Computed values

rev-vdW-DF2 gives loss of one F atom from adsorbed SiHF<sub>2</sub> to the surface, forming SiHF* and F*, on Si-terminated Mo<sub>3</sub>Si(110) (remark: not checked against measurements) a reaction energy (each species adsorbed separately) of 0.25 eV.
r2SCAN + Boltzmann transport with a constant mean free path gives CaRh<sub>2</sub>B<sub>2</sub> in Fddd, No. 70 (r2SCAN structure, axes a < b < c) (remark: not checked against measurements) a transverse orbital magnetoresistance Δρ/ρ (averaged over three axes, with field times mean free path at 100 T nm) of 2.4 %, a transverse orbital magnetoresistance Δρ/ρ (averaged over three axes, with field times mean free path at 1000 T nm) of 73 %, a longitudinal orbital magnetoresistance Δρ/ρ (averaged over three axes, with field times mean free path at 100 T nm) of 0.75 % and a longitudinal orbital magnetoresistance Δρ/ρ (averaged over three axes, with field times mean free path at 1000 T nm) of 16 %.
r2SCAN+rVV10 predicts that a Ga dangling bond back-bonded to three N atoms near the interface of Si<sub>3</sub>N<sub>4</sub> on the polar faces of Al<sub>0.25</sub>Ga<sub>0.75</sub>N (0.6 Å into the Al0.25Ga0.75N from interface 1, the metal face, (0001), of Al0.25Ga0.75N against Si3N4, total charge 0, reaction: Ga-H + HF → Ga-F + H2) (remark: one path at one site in one model; the bonds that change differ from those named; a doubtful saddle; no saddle lies above both ends; not checked against measurements) has an energy of the transition state relative to the neutral passivated site alone and HF in the gas of 1.67 eV.
r2SCAN+rVV10 gives S-site H in free-standing 1T-PtS<sub>2</sub> single layer a most stable charge with Fermi level in mid gap of 0.00 e.
harmonic transition-state theory on rev-vdW-DF2 predicts that the dissociation of adsorbed CH<sub>3</sub>NCH<sub>2</sub> into adsorbed CH<sub>3</sub>NCH and H on the Al/Co-terminated CoAl(110) surface (remark: this method missed its lab check on barriers) has a log10 of the backward rate constant in s⁻¹ (300 °C, per site at unit coverages) of 7.1 and a log10 of the reaction probability per collision from the gas (300 °C) of 0.0.
LAK on r2SCAN geometries gives an O atom (neighbours Ga at 1.84 Å (which has 5 O), Ga at 1.86 Å (4 O), Ga at 1.88 Å (5 O); 2.57 Å from the defect) at interstitial H (charge -1; as H on metal; nearest metals Ga at 1.6 Å, Ga at 2.8 Å, Ga at 2.9 Å, Ga at 3.0 Å and Ga at 3.2 Å) in amorphous form of Ga<sub>2</sub>O<sub>3</sub> (remark: such values missed their lab check; a learned potential made the glass; usually not the lowest form at this charge) a quadrupole coupling C_Q of ¹⁷O of 3.28 MHz and a field-gradient asymmetry η of 0.12.
r2SCAN+rVV10 predicts that H2 adsorbed on a full inhibitor layer of bis(dimethylamino)dimethylsilane (bound by SiMe2(NMe2)2 + H* → SiC4H12N* + C2H7N; 2.0 per nm²) on amorphous TiO<sub>2</sub> with 4.1 OH/nm² (1.46 nm² cell) (remark: this method missed its lab check on layers' densities and losses; one patch of a glass that a learned potential made) has a molecular adsorption energy (negative if bound) of -0.08 eV.
r²SCAN gives Rh(Ag) Σ11 (113)/[1-10] symmetric tilt grain boundary, fcc Rh host with Ag at the boundary (substituting for Rh 2.3 Å from the boundary plane, one solute atom per 0.84 nm²) (remark: this method missed its lab check) a segregation energy from a substitutional site in bulk Rh (negative if bound) of -0.04 eV.
r²SCAN gives the H-N pair (interstitial H and interstitial N) in Mo in Im-3m (108-site supercell, 3.03 Å apart, sharing 1 host neighbour, H beside 4 Mo, N beside 6 Mo) (remark: not checked against measurements; the interaction reaches far, so further shells and periodic images may matter) a binding energy (positive if they attract) of -0.098 eV.
r2SCAN on r2SCAN+rVV10 geometries gives a surface O atom (bonded to 2 H and Zr; donating an H bond to O; 0.9 Å above the adsorbate-free surface's top heavy atom) beside reacted CF3COOH (split into C2F3O2 (on Zr) and H (on O)) on OH-terminated m-ZrO<sub>2</sub>(-111) (4.5 bridging OH nm⁻²) (coverage 0.75 per nm²) (remark: other products may be lower) a Bader charge of O (ground state) of -1.33 e and a Bader charge of O (with the core hole, counting its charge) of -0.86 e.
HSE06 gives W on the Hf site in monoclinic hafnium(IV) oxide (in its lowest form at each charge) (remark: not checked against measurements) a transition level above valence band (+2/+1) of 2.80 eV, a pressure coefficient of the transition level's height above the valence band (+2/+1) of 1 meV/GPa and a pressure coefficient of the transition level's depth below the conduction band (+2/+1) of -1 meV/GPa.
HSE06 gives Al on In's site next to C on O's site in bixbyite In2O3 in Ia-3 (in its lowest form at each charge) (remark: it may have changed its form; not checked against measurements) a change in formation energy at a hydrostatic volume change of +1.5% (charge +2, Fermi level at the valence band top) of -135 meV.
a collision-limit estimate on r2SCAN-D4//PBE0-D3(BJ) predicts that the gas-phase reaction WCl3 → WCl2 + Cl (remark: not checked against measurements; a ground state's spin is unsure) has a log10 of an upper bound on the high-pressure rate constant in s⁻¹ (200 °C) of -31.1, a log10 of an upper bound on the high-pressure rate constant in s⁻¹ (300 °C) of -22.8 and a log10 of an upper bound on the high-pressure rate constant in s⁻¹ (400 °C) of -16.9.
r2SCAN-D4//PBE0-D3(BJ) gives the gas-phase reaction Te(NEtMe)2 → Te(NEtMe) + NEtMe (remark: not checked against measurements) a bond dissociation enthalpy at 298 K of 145.8 kJ/mol.
scalar-relativistic MP2 predicts that a neutral Mo atom interacting with a neutral Lu atom in vacuum (lowest electronic state found, relative to the separate atoms) (remark: not checked against measurements; far from CCSD(T), as second order isn't enough) has an interaction energy (1.4 Å apart) of 25.64 eV, an interaction energy (1.5 Å apart) of 14.05 eV and an interaction energy (1.6 Å apart) of 7.029 eV.
r2SCAN molecular dynamics predicts that the recoil ejection of SiCl3 from the surface of H-passivated Si<sub>0.5</sub>Ge<sub>0.5</sub>(100)-2×1 (one H on every dimer atom) after an uptake of 3.3 HCl/nm² (kick along the outward normal to the group SiCl3 as a whole, which has 1 Si-Ge bond to the surface and whose Si lies 1.19 Å below the highest atom, 1.22 nm² cell at 0 K, one trajectory after a recoil of 4.139 eV) has a kinetic energy of the SiCl3 along the normal (at 22.79 fs) of 3.46 eV, a kinetic energy of the SiCl3 along the normal (at 46.99 fs) of 2.51 eV, a kinetic energy of the SiCl3 along the normal (at 75.59 fs) of 1.61 eV, a kinetic energy of the SiCl3 along the normal (at 112.99 fs) of 0.82 eV and a kinetic energy of the SiCl3 along the normal (at 170.19 fs) of 0.39 eV.
transition-state theory on r2SCAN+rVV10 predicts that the reaction Mo(NMe2)4 → Mo(NMe2)3* + NMe2* (with further changes of bonds; Mo(NMe2)4 = tetrakis(dimethylamido)molybdenum) on Cu2O(100) with 5.6 bridging OH per nm² (a model of copper's native oxide) (1.43 nm² cell, gas at 10 Pa) (remark: this method missed its lab check on sticking probabilities; a lower path may exist; its electronic state is in doubt; other bonds change too; the product can fall back, so it assumes a further step that takes 1 s; with estimated vibrations) has a log10 of the net rate per site in s⁻¹, ignoring competing reactions (150 °C) of 0.6, a log10 of the net rate per site in s⁻¹, ignoring competing reactions (250 °C) of -1.3, a log10 of the net rate per site in s⁻¹, ignoring competing reactions (350 °C) of -3.7 and a log10 of the net rate per site in s⁻¹, ignoring competing reactions (450 °C) of -5.5.
RPBE//r2SCAN+rVV10 predicts that the reaction SiMe3(OMe) → C4H11OSi* + H* (by C-H scission; SiMe3(OMe) = methoxytrimethylsilane) on bare Cu(111) (0.88 nm² cell) (remark: not checked against measurements) has a reaction energy (from the separated reactants to the adsorbed products) of 1.60 eV.
HSE06-D3(BJ) gives the band of the rock of CH3 bonded to Si (mixed with the bend of OH bonded to two Al; the highest in wavenumber of 3 such; 3 modes per cell) at the reacting site after the step O-H* + SiMe3Cl → O-SiMe3* + HCl on hydroxylated α-Al2O3(0001), with 15.3 bridging OH per nm² (1.4 nm² cell) (remark: not checked against measurements; the product may have lower forms) an infrared intensity (per cell, field normal to the surface) of 19 km/mol.
transition-state theory on HSE06-D3(BJ)//r2SCAN+rVV10 gives the reaction BCl3(g) + H* → BCl2* + HCl(g) (exchange with a surface group; the two bonds swap partners) at a surface Si atom at a step's edge on H-covered Si(001)-2×1 with unrebonded SB steps (4.73 nm² cell) (remark: not checked against measurements) a log10 of the rate constant of crossing the barrier in s⁻¹ (from the adsorbed state, 800 °C) of 3.2 and a log10 of the rate constant of crossing the barrier in s⁻¹ (from the adsorbed state, 1000 °C) of 4.6.
ωB97M-V//r2SCAN+rVV10 gives the reaction O-H* + GaMe3 → O-GaMe2* + CH4 (first ligand exchange) on OH-covered wurtzite ZnO(0001) with 5.6 bridging OH groups per nm² (1.08 nm² cell) (remark: r2SCAN+rVV10 missed its lab check on barriers; the polar slab has an unscreened field) a transition-state energy (relative to the separated reactants) of -0.03 eV and a reverse barrier (from the adsorbed products) of 2.14 eV.
r2SCAN+rVV10 on rescaled r2SCAN geometries gives vacancy-trapped oxygen in platinum (Pt) in Fm-3m, No. 225 (vacancies in equilibrium, under 1 bar each of H2O and H2, if no compound forms) (remark: not checked against measurements; run without spin, though r2SCAN would give the crystal moments) a log10 of the solubility in O atoms per host atom (100 °C) of -47.3, a log10 of the solubility in O atoms per host atom (400 °C) of -26.8 and a log10 of the solubility in O atoms per host atom (800 °C) of -17.1.
r2SCAN ΔSCF on r2SCAN+rVV10 geometries gives a C atom (in C6H18N3Si; bonded to 3 H and N; one of 6 alike) of reacted SiH(NMe2)3 (split into C6H18N3Si (on Ru) and H (on Ru)) on clean RuAl(110) slab (coverage 1.00 per nm²) (remark: its lab check passed, but had no case like this; other products may be lower; the hole is probably overscreened in this small cell; a charge-transfer final state, so the main line may lie higher) a core-level C 1s binding energy (from the Fermi level, calibrated to one measured line) of 285.86 eV.
PBEsol ΔSCF on r2SCAN+rVV10 geometries predicts that an F atom (bonded to Ta of the surface; F-surface Ta 1.88 Å) of reacted hexafluorobutadiene (split into C4F2 (on N and Ta) and 4 × F (on Ta)) on clean, distorted cubic TaN(100) surface (coverage 0.65 per nm²) (remark: not checked against measurements; the thin slab distorts; the surface is metastable, as it has a lower form; the slab is probably too thin, so it may be 0.4 eV off; other products may be lower) has a core-level F 1s binding-energy shift (relative to F bonded to C in gaseous C4F6, 1.31 Å from its heavy neighbour, after adding the adsorbate-free surface's work function) of -6.64 eV.
CCSD(T)//ωB97X-D3(BJ) gives the reaction SnCl<sub>3</sub>(OH)(g) + e⁻ → SnCl<sub>3</sub>⁻(g) + OH(g) (remark: not checked against measurements) a thermochemical threshold energy at 0 K of -0.41 eV.
rev-vdW-DF2 gives Co(CH<sub>3</sub>NC(CH<sub>3</sub>)NCH<sub>2</sub>)/CoSi<sub>2</sub>(110) (Co/Si-terminated) a longest C-N bond length within the adsorbate of 1.47 Å and a C-C bond length within the adsorbate of 1.49 Å.
transition-state theory on rev-vdW-DF2//r2SCAN+rVV10 gives the reaction HfCl4 → HfCl3* + Cl* at a full inhibitor layer of trimethoxy(propyl)silane (bound by Si(nPr)(OMe)3 → SiC5H13O2* + CH2O* + ½ H2; 2.0 per nm²) on clean W(110) surface (1.48 nm² cell, gas at 10 Pa) (remark: not checked against measurements; a lower path may exist; from a constrained structure, not a true saddle; the inhibitors move aside, over an unknown barrier; the product can fall back, so it assumes a further step that takes 1 s; the top may be a constrained point on the way into the layer; with estimated vibrations) a log10 of the net rate per site in s⁻¹, ignoring competing reactions (150 °C) of -6.3, a log10 of the net rate per site in s⁻¹, ignoring competing reactions (250 °C) of -5.1 and a log10 of the net rate per site in s⁻¹, ignoring competing reactions (350 °C) of -5.3.
r2SCAN+rVV10 predicts that SiH3(NMe2) adsorbed on amorphous Si2N2O with 1.7 NH2, 3.4 OH and 3.4 NH per nm² (coverage 0.85 per nm², intact) (remark: not checked against measurements; one small patch, and a learned potential made the glass; the surface is metastable, as it has a lower form) has an adsorption energy (negative if bound) of -0.59 eV.
r²SCAN predicts that an O atom (bonded to 2 Ga and 2 Zn at 1.90 to 2.16 Å) in amorphous Ga-Zn oxide (Ga:Zn = 2:1) (defect-free, quenched sample 1) (remark: such values missed their lab check; a learned potential made the glass) has a quadrupole coupling C_Q of ¹⁷O of 4.20 MHz and a field-gradient asymmetry η of 0.79.
ωB97M-V//ωB97X-D3(BJ) predicts that the gas-phase dissociation CH3CHF2 → CHF2 + CH3 (parent molecule: 1,1-difluoroethane) (remark: not checked against measurements) has a bond dissociation energy at 0 K of 4.14 eV.
GGA-PBEsol predicts that a 6-atom Mg cluster on graphene (unreacted with the surface) (remark: the same calculation in r2SCAN+rVV10 missed its lab check; a larger cell may hold a lower, longer shape; the flat form may be barely stable, or a saddle) has an energy of the heaped or upright form less the flat-lying form of -0.51 eV.
r2SCAN with HSE06 band edges gives Cr on the Si site in alpha-trisilicon tetranitride in P31c, No. 159 (on the 6c site with 4 N neighbours at a mean 1.74 Å) (remark: less sure for a partly filled d or f shell; a charge may not be stable; the carriers may be the host's own; the host's gap may be too narrow; this method missed its lab check) a transition level above valence band (+2/+1) of 0.09 eV and a transition level below conduction band (+2/+1) of 6.04 eV.